At the RPBE//r2SCAN+rVV10 level, the ligand transfer F* + SiBr(CH3)3 → Br* + SiF(CH3)3, which hands Br to a top Zn atom (originally bonded to 4 F and 1 O) on fluorinated wurtzite ZnO(10-10), with 11.9 F per nm² (1.34 nm² cell) (remark: not checked against measurements; the surface is metastable, as it has a lower form) shows a reactant adsorption energy before reaction (negative means binding) of -0.18 eV, an overall reaction energy, separated reactants to separated products of -0.92 eV, an energy change from the separated reactants to the products as adsorbed, desorption not included of 0.25 eV and an energy of the desorbed gaseous product relative to its adsorbed state of -1.17 eV. According to HSE06-D3(BJ)//r2SCAN+rVV10, the etch step (*Ge)(*GeH)2GeF + H2O(g) → (*GeH)2GeF(OH) + *GeH (H2O breaking the Ge-Ge back bond) on Ge(110) with a single hydrogen atom chemisorbed on each first-layer germanium atom (periodic slab with a lateral area of 1.36 nm²) (remark: not checked against measurements) has an E$_{ads}$ of the reactant (negative if bound) of -0.28 eV and a product energy relative to the separated reactants of 0.42 eV. According to rev-vdW-DF2//r2SCAN+rVV10, the reaction Ga(CH3)3(g) → Ga(CH3)2* + CH3* (dissociative adsorption; Ga(CH3)2 goes to the N atom and CH3 to the Sc atom) at two bonded surface atoms (bare Sc and bare N) on clean (10$\bar{1}$0) surface of GaN (1.32 nm² slab cell) (remark: not checked against measurements) has a reactant adsorption energy (negative if bound) of -1.97 eV. At the HSE06-D3(BJ)//r2SCAN+rVV10 with a ωB97M-V cluster correction level, the etch step (*C)2(*CF)CF + F(g) → (*C)2CF2 + *CF• (F• breaking the C-C dimer bond) on 2×1 dimer-reconstructed diamond(100) surface, one F per dimer atom (lateral cell area of 1.01 nm²) (remark: not checked against measurements) shows a reactant adsorption energy before reaction (negative means binding) of -0.01 eV and a reaction energy relative to the separated reactants of 1.55 eV. According to r2SCAN+rVV10, the etch step (*O)(*Si)(*SiCl)SiCl + HCl(g) → (*O)(*Si)SiCl2 + *SiHCl (HCl breaking the Si-Si dimer bond; O inserted in one of its back bonds) on (2×1) Si(100) with one chlorine atom chemisorbed on each atom of the surface dimers (periodic slab with a lateral area of 1.18 nm²) (remark: not checked against measurements) has an E$_{ads}$ of the reactant (negative if bound) of -0.16 eV and a product energy relative to the separated reactants of -0.62 eV. At the r2SCAN+rVV10 level, the reaction O-Ge(OEt)3* + NH3 → O-Ge(NH2)(OEt)2* + EtOH (co-reactant's ligand exchange; following O-H* + Ge(OEt)4 → O-Ge(OEt)3* + EtOH; the grafted Ge is bonded to one O of the surface) on SiO$_2$(101) (α-cristobalite, 4.9 single silanols/nm²) (periodic cell with a 1.63 nm² cross section) (remark: not checked against measurements) shows an E$_{ads}$ before reaction (negative = bound) of -0.74 eV, an overall reaction energy ΔE (isolated reactants → isolated products) of 0.53 eV, a ΔE$_{rxn}$ (separated reactants → separated products, best site found) of 0.27 eV, a net energy change for adsorption plus surface reaction, starting from separated reactants and excluding product desorption of -0.36 eV and an energy change on desorption of the product molecule (adsorbed → gas) of 0.89 eV. At the rev-vdW-DF2//r2SCAN+rVV10 level, the reaction O-H* + SiH3(NiPr2) → O-SiH3* + HNiPr2 (first ligand exchange) on hydroxylated monoclinic ZrO$_2$($\bar{1}$11) with 2.3 terminal OH, 2.3 bridging OH and 2.3 H$_2$O per nm² (1.33 nm² slab cell) (remark: not checked against measurements; other bonds change too) shows a reactant adsorption energy (negative if bound) of -0.79 eV, a reaction energy ΔE, separated reactants → separated products of -0.22 eV, an E$_{rxn}$ with the gaseous product still adsorbed, relative to the separated reactants of -1.12 eV and an energy needed to release the adsorbed product into the gas phase of 0.90 eV. According to r2SCAN+rVV10, the reaction O-GaMe2* + O → O-GaOMe* + Me (ligand's substitution by a radical; following O-H* + GaMe3 → O-GaMe2* + CH4; the grafted Ga is bonded to one O and one OH of the surface) on β-phase Ga$_2$O$_3$(010) surface after hydroxylation, with areal densities of 5.8 nm⁻² for terminal OH and 5.8 nm⁻² for bridging OH (1.37 nm² slab cell) (remark: not checked against measurements) has a reactant adsorption energy (negative if bound) of -0.57 eV, a reaction energy ΔE, separated reactants → separated products of -1.86 eV, an E$_{rxn}$ with the gaseous product still adsorbed, relative to the separated reactants of -2.08 eV and an energy needed to release the adsorbed product into the gas phase of 0.21 eV. According to rev-vdW-DF2//r2SCAN+rVV10, the reaction Al(CH3)3(g) → Al(CH3)2* + CH3* (dissociative adsorption; Al(CH3)2 goes to the N atom and CH3 to the Ga atom) at two top atoms that face each other across a trough (bare Ga and bare N) on clean GaN(10-10) (1.32 nm² cell) (remark: not checked against measurements) has a reactant adsorption energy (negative if bound) of -1.80 eV and a reaction energy from separated reactants to product of -2.14 eV. At the ωB97M-V//r2SCAN+rVV10 level, the ligand transfer F* + HBr → Br* + HF, which hands Br to the added Zr atom (originally bonded to 6 F) on β-ZrF4(100) with one added ZrF4 unit (1.54 nm² cell) (remark: not checked against measurements) shows a reactant adsorption energy before reaction (negative means binding) of -0.41 eV, an overall reaction energy, separated reactants to separated products of 0.30 eV, an energy change from the separated reactants to the products as adsorbed, desorption not included of -0.26 eV and an energy of the desorbed gaseous product relative to its adsorbed state of 0.56 eV. At the r2SCAN+rVV10 level, the etch step HF(g) → F (on 1 Ga) + H (on 1 P) (HF splitting its H-F bond, starting over Ga and P) on clean GaP(110) (lateral cell area of 1.25 nm²) (remark: not checked against measurements) shows a reactant adsorption energy before reaction (negative means binding) of -0.67 eV, a reaction energy relative to the separated reactants of -1.04 eV and an E$_{product}$ − E$_{reactants}$ for the same dissociation (reactants separated, product the lowest in energy found and possibly bonded otherwise than written) of -1.26 eV. At the r2SCAN+rVV10 level, the reaction H2(g) + C2H5* → H* + C2H6(g) (exchange with a surface group; the molecule's H atom bonds to the surface group's C atom, and the rest of the molecule stays on the surface) at a surface Al atom on (11$\bar{2}$0)-oriented AlN surface, otherwise free of adsorbates (an adjacent N capped with H, A$_{cell}$ = 1.07 nm²) (remark: not checked against measurements) shows an E$_{ads}$ before reaction (negative = bound) of -0.21 eV and an overall reaction energy ΔE (isolated reactants → isolated products) of -0.20 eV. According to HSE06-D3(BJ)//r2SCAN+rVV10, the reaction N-H* + SnCl4 → N-SnCl3* + HCl (first ligand exchange) on β-Si$_3$N$_4$(0001) surface with 6.0 NH$_2$/nm² and 6.0 NH/nm² (periodic cell with a 1.50 nm² cross section) (remark: not checked against measurements) has an E$_{ads}$ before reaction (negative = bound) of -1.32 eV, an overall reaction energy ΔE (isolated reactants → isolated products) of -0.03 eV, a net energy change for adsorption plus surface reaction, starting from separated reactants and excluding product desorption of -0.15 eV and an energy change on desorption of the product molecule (adsorbed → gas) of 0.12 eV. According to rev-vdW-DF2//r2SCAN+rVV10, the reaction O-Co(C5H5)* + H2O → O-Co(OH)* + CpH (co-reactant's ligand exchange; following O-H* + CoCp2 → O-Co(C5H5)* + CpH; the grafted Co is bonded to one O and two OH of the surface) on hydroxylated α-Al2O3(0001), with 15.3 bridging OH per nm² (1.37 nm² cell) (remark: not checked against measurements; the reference surface isn't in its lowest form; the reference surface relaxed to a lower form; the surface rearranged as it relaxed) has a reactant adsorption energy (negative if bound) of -0.64 eV, a reaction energy ΔE, separated reactants → separated products of 0.79 eV, an E$_{rxn}$ with the gaseous product still adsorbed, relative to the separated reactants of 0.23 eV and an energy needed to release the adsorbed product into the gas phase of 0.57 eV. At the RPBE//r2SCAN+rVV10 level, the reaction Si2H6 → SiH3* + SiH3* (dissociative adsorption) on uncovered Co(0001) surface (0.84 nm² slab cell) (remark: not checked against measurements) shows a reactant adsorption energy (negative if bound) of -2.04 eV and a reaction energy from separated reactants to product of -1.84 eV. At the r2SCAN+rVV10 level, the ligand transfer F* + SiHCl(CH3)2 → H* + SiFCl(CH3)2, which hands H to a top Hf atom (originally bonded to 6 F) on amorphous HfF4 (1.39 nm² cell) (remark: not checked against measurements; one site of one small amorphous model) shows a reactant adsorption energy before reaction (negative means binding) of -0.88 eV, an overall reaction energy, separated reactants to separated products of 0.90 eV, an energy change from the separated reactants to the products as adsorbed, desorption not included of 0.09 eV and an energy of the desorbed gaseous product relative to its adsorbed state of 0.81 eV. At the ωB97M-V//r2SCAN+rVV10 level, the reaction O-H* + SiH(NMe2)3 → O-SiH(NMe2)2* + HNMe2 (first ligand exchange) on hydroxylated monoclinic HfO$_2$($\bar{1}$11) with 2.3 terminal OH, 2.3 bridging OH and 2.3 H$_2$O per nm² (1.31 nm² slab cell) (remark: not checked against measurements) shows a reactant adsorption energy (negative if bound) of -0.91 eV, a reaction energy ΔE, separated reactants → separated products of -1.03 eV, a reaction energy ΔE, separated reactants → separated products, at the most favorable site found of -1.50 eV, an E$_{rxn}$ with the gaseous product still adsorbed, relative to the separated reactants of -1.62 eV and an energy needed to release the adsorbed product into the gas phase of 0.60 eV. According to rev-vdW-DF2//r2SCAN+rVV10, the reaction N2H4 → NH2* + NH2* (dissociative adsorption) on bare Ti(0001) (1.19 nm² cell) (remark: not checked against measurements; its electronic state is in doubt; r2SCAN+rVV10's magnetism here may be an artefact) has a reactant adsorption energy (negative if bound) of -1.64 eV and a reaction energy from separated reactants to product of -5.38 eV. At the r2SCAN+rVV10 level, the reaction Ga(CH3)3(g) → Ga(CH3)2* + CH3* (dissociative adsorption; Ga(CH3)2 goes to the N atom and CH3 to the B atom) at two bonded surface atoms (bare B and bare N) on clean (10$\bar{1}$0) surface of GaN (1.32 nm² slab cell) (remark: not checked against measurements) shows a reactant adsorption energy (negative if bound) of -1.46 eV and a reaction energy from separated reactants to product of -1.21 eV. According to HSE06-D3(BJ)//r2SCAN+rVV10, the reaction SiH3CH3(g) → SiH2CH3* + H* (dissociative adsorption) at two neighbouring atoms of a step's edge (bare C and bare C) on H-covered 4H-SiC(0001) with bilayer steps, apart from the reacting sites (2.62 nm² slab cell) (remark: not checked against measurements) has a reactant adsorption energy (negative if bound) of -0.39 eV and a reaction energy from separated reactants to product of -4.21 eV. According to RPBE//r2SCAN+rVV10, the ligand transfer F* + AlH(CH3)2 → H* + AlF(CH3)2, which hands H to a top Li atom (originally bonded to 5 F) on LiF(100) (1.18 nm² cell) (remark: not checked against measurements) has a reactant adsorption energy before reaction (negative means binding) of -0.44 eV. At the HSE06-D3(BJ)//r2SCAN+rVV10 level, the reaction GeCl4(g) → GeCl3* + Cl* (dissociative adsorption; GeCl3 goes to the Sn atom and Cl to the Ge atom) at neighbouring atoms of two dimers in one row (bare Ge and bare Sn) on otherwise H-covered Ge(001)-2×1 (2.56 nm² cell) (remark: not checked against measurements) shows a reactant adsorption energy (negative if bound) of -0.67 eV and a reaction energy from separated reactants to product of -2.64 eV. According to RPBE//r2SCAN+rVV10, the reaction SiH4(g) → SiH3* + H* (dissociative adsorption) at two atoms of one trimer (bare As and bare As) on clean (2×2)-reconstructed GaAs(111)B surface (1.66 nm² slab cell) (remark: not checked against measurements) has a reactant adsorption energy (negative if bound) of 0.14 eV. According to ωB97M-V//r2SCAN+rVV10, the ligand transfer F* + Al(CH3)3 → CH3* + AlF(CH3)2, which hands CH3 to a top La atom (originally bonded to 9 F; already with 2 CH3 in place of as many F) on LaF$_3$ (0001) (lateral cell area of 1.33 nm²) (remark: not checked against measurements) has a reactant adsorption energy before reaction (negative means binding) of -1.58 eV and an energy change from the separated reactants to the products as adsorbed, desorption not included of -0.28 eV. At the HSE06-D3(BJ)//r2SCAN+rVV10 level, the etch step (*GeH)(*Si)2SiH + Cl2(g) → (*GeH)(*Si)SiHCl + *SiCl (Cl2 breaking the Si-Si back bond) on H-covered Si$_{0.5}$Ge$_{0.5}$(100) surface (2×1, 1 H on each dimer atom) (1.22 nm² surface cell, reaction at Si breaking its 2.36 Å bond, initial-state bond distances 1.49 Å (H), 2.35 Å (Si), 2.36 Å (Si) and 2.46 Å (Ge)) (remark: not checked against measurements; one random arrangement of the alloy) shows an E$_{ads}$ of the reactant (negative if bound) of -0.30 eV and a product energy relative to the separated reactants of -2.22 eV. At the HSE06-D3(BJ)//r2SCAN+rVV10 level, the reaction O-SiMe2(NMe2)* + H2O → O-SiMe2(OH)* + HNMe2 (co-reactant's ligand exchange; following O-H* + SiMe2(NMe2)2 → O-SiMe2(NMe2)* + HNMe2; the grafted Si is bonded to one O of the surface) on amorphous InGaZnO$_4$ surface with 6.9 OH groups per square nanometer (periodic cell with a 1.16 nm² cross section) (remark: not checked against measurements; one patch of a glass that a learned potential made) shows an E$_{ads}$ before reaction (negative = bound) of -0.65 eV, an overall reaction energy ΔE (isolated reactants → isolated products) of -0.34 eV and a ΔE$_{rxn}$ (separated reactants → separated products, best site found) of -0.40 eV.